Simulation summary

a single aluminum adatom at an A-type step, with its square microfacet, on Ir(111) was studied in PBEsol, where its total-energy difference, adatom at the base of the step minus adatom on the terrace equals -1.464 eV.